Crystal, Symmetry, System, Theory, Remark, Result
Ag4TeO4S, P213, "I substituting for S, 1 in 4", BEEF-vdW, -, net magnetic moment of the simulation cell (spin only) 0.998 Bohr magnetons; maximum site-projected spin moment 0.153 Bohr magnetons
Sr₃PtIn₃Sn₂, No. 189, -, HSE06, -, density of electronic states g(E) within roughly 0.4 eV on either side of the Fermi level 0.352 states/eV per atom
Nb₈Al, No. 69, "neutral Al vacancy (VAl), 36-atom cell", HSE06, -, density of electronic states g(E) within roughly 0.4 eV on either side of the Fermi level 0.888 states/eV per atom
BaIrPdO₆(11-20) surface, No. 149, 10.5 Å film, r2SCAN, -, WF 5.86 eV
MgSiPAs, -, "thin (010)-oriented layer, about 8 Å thick ({110} on the underlying tetragonal axes), with Bi for the outermost As", HSE12, -, calculated band gap 1.56 eV
ordered Hf₀.₈Zr₀.₂S₂, No. 164, "neutral S vacancy (VS) (site 2 of 5), 60-atom cell", rVV10, "doubtful: the moment doesn't fit the electron count, so bands are partly filled on this k-mesh", net magnetic moment of the simulation cell (spin only) 1.192 Bohr magnetons; maximum site-projected spin moment 0.104 Bohr magnetons
Ti₇VSi₈, No. 47, "Hf at the Ti position (Hf_{Ti}) (site 5 of 5), 7.14% Hf", r2SCAN+SOC, -, density of electronic states g(E) within roughly 0.4 eV on either side of the Fermi level 0.587 states/eV per atom
HfNbTi2C4, Cm, "(010) surface, 7.8 Å film", r2SCAN+D3(BJ)-ATM, -, surface energy γ 3.91 J m⁻²
Hf5Te4, I4/m, "(110) surface, 15.0 Å film", HSE06, -, WF 3.46 eV
Sr2ZnPBi, P21/m, "(010) surface, 4.5 Å film", HSE06, -, average distance from each atom to its closest neighbor 2.561 Å; slab thickness d between the centres of the outermost atoms 2.640 Å; shortest interatomic distance 2.210 Å
MnNiSn, P63/mmc, -, HSE06, -, density of electronic states g(E) within roughly 0.2 eV on either side of the Fermi level 0.273 states/eV per atom; DOS spin polarization near EF -4.39 %; maximum site-projected spin moment 4.238 Bohr magnetons
MgZn5SSe5, Pm, -, PBEsol, -, unit-cell parameter a 6.913 Å; b lattice parameter 3.979 Å; lattice parameter c 9.763 Å
RuRh8, I4/mmm, -, PET-OMat-S (machine-learned potential), -, mean atomic volume 14.0 Å³/atom
Hf₂TaSe₄Te₂, No. 12, "2D slab, 1 layer", PET-OMat-S (machine-learned potential), doubtful: it includes the strain energy of another functional's geometry, E_f -0.97 eV atom⁻¹
Ti₈Co₃Ni, No. 12, -, HSE06, -, density of electronic states g(E) within roughly 0.4 eV on either side of the Fermi level 0.592 states/eV per atom; DOS spin polarization near EF 19.74 %; maximum site-projected spin moment 1.670 Bohr magnetons
BeCdSi₂P₄, No. 40, -, PBEsol, -, E_f -0.16 eV atom⁻¹
Au7GaSn2Sb2, I4/mmm, "neutral Ga-on-Sb antisite, 24-atom cell, from the pure elements", SevenNet-0 (machine-learned potential), -, E_f -0.27 eV
Ta₂Mo₅, No. 139, -, PET-MAD-S 1.6 (machine-learned potential), without LO-TO splitting, maximum zone-center phonon frequency (no LO-TO splitting) 240 cm-1
ordered Cd₁.₅Hg₂.₅BeSTe₄, No. 6, -, HSE06, -, E_f -0.36 eV atom⁻¹
Zr2CuGe4, Cmcm, "Al substituting for Ge (site 2 of 4), 12.5% Al", HISS, -, density of electronic states g(E) within roughly 0.4 eV on either side of the Fermi level 0.260 states/eV per atom
RuPtNi3Al5, P4mm, "(110) surface, 4.2 Å film", HSE06, doubtful, density of electronic states g(E) within roughly 0.2 eV on either side of the Fermi level 0.426 states/eV per atom
ordered Sc₀.₈In₀.₂N, No. 166, "neutral N vacancy (VN) (site 3 of 3), 30-atom cell", r2SCAN, -, calculated largest energy gap near the Fermi level 0.554 eV; calculated HOMO-LUMO gap 0.000 eV
SrZn₂AlSi, No. 107, -, PET-MAD-S 1.6 (machine-learned potential), -, bulk elastic modulus 62 GPa
K₂ThSnSe₄, No. 10, "neutral Th antisite on the K site (ThK) (site 2 of 2), 32-atom cell", r2SCAN, -, average outward movement of the atoms coordinating the defect site -0.306 Å; greatest distance moved by any host atom 0.324 Å